{"formula": "Tl2AgRhCl6", "sg": "Fm-3m", "xc": "r2SCAN", "effective mass of electrons [mₑ]": 0.45}
{"formula": "Rb2PbSb2", "sg": "Ibam", "xc": "HSE06", "mean atomic volume [Å3/atom]": 45.6}
{"formula": "Zr4Pd4In2BiSb", "sg": "I-4", "case": "+1% biaxial strain parallel to (001)", "xc": "HSE06", "calculated band-gap energy [eV]": 0.60}
{"formula": "InTaNi2", "sg": "P4/mmm", "xc": "r2SCAN", "θ_D from elastic constants [K]": 294.1}